Calculated properties

formula & case & method & remark & screening function (1.6 Å apart) & screening function (1.8 Å apart) & screening function (2 Å apart) & screening function (2.2 Å apart) & screening function (2.4 Å apart) & screening function (2.6 Å apart) \\
\hline
free pair of neutral lutetium and mercury atoms & lowest electronic state found, the interaction energy over the bare nuclei's repulsion & scalar-relativistic r2SCAN & not checked against measurements & 0.000476 & 0.000248 & 0.000123 & 5.47e-05 & 1.75e-05 & -1.93e-06 \\